Simulation summary

| compound | symmetry | system | theory | remark | result |
|---|---|---|---|---|---|
| Y3AsS2 | Immm | (100) surface, 5.9 Å film | PBEsol | - | E_vac − EF 2.96 eV |
| MnPt2Zn8 | Immm | (010) surface, 3.5 Å film | r²SCAN+rVV10 | not the ground state | electronic density of states near the Fermi level (within about 0.2 eV) 0.503 states/eV per atom; largest local spin magnetic moment μ_spin 4.396 μ_B |
| HfSn2S2Se4 | #12 | ultrathin sheet, layer number N = 1 | PET-OMat-S+D3(BJ) (machine-learned potential) | - | cleavage energy 0.34 J m-2 |
| Sc5As4Se | I4/m | neutral Sc vacancy (next to 5 As and 1 Se), 30-atom cell, from the pure elements | PBEsol | - | formation energy 4.26 eV |